Task: estimate the DD-PBE0 on HSE06 geometries result for Cr replacing Al in wurtzite AlN (charge +1, spin 1, about C3v symmetry, nucleus: N with 1 Cr at 1.89 Å and 3 Al at 1.93 Å, 1.89 Å from the atom with the most spin).
Answer: ¹⁴N isotropic hyperfine coupling constant -3.75 MHz, dipolar hyperfine coupling T of ¹⁴N (A∥ = A_iso + 2T) -1.18 MHz, ¹⁴N nuclear quadrupole coupling constant 0.86 MHz and net spin within the atom's Voronoi cell -0.004 electrons

Q: What does PBEsol on HSE06 geometries give for a Ga–Cd defect pair (Ga(i)–Cd(Ga)) in wurtzite GaN (charge +1, spin 1/2, about Cs symmetry, nucleus: N with 4 Ga at 1.94 to 1.95 Å, 4.88 Å from the atom with the most spin) (remark: this charge is never the stable one)?
A: The ¹⁴N isotropic hyperfine coupling constant is 5.26 MHz, the dipolar hyperfine coupling T of ¹⁴N (A∥ = A_iso + 2T) is 0.35 MHz and the net spin within the atom's Voronoi cell is 0.009 electrons.